[r2SCAN+rVV10] single bismuth adatom at a close-packed step of Ag(100): nearest-neighbor Ag distance at the step foot = 2.90 Å, Bader partial charge at the base of the step = 0.05 e, Hirshfeld local magnetic moment magnitude at the bottom of the step = 0.00 μB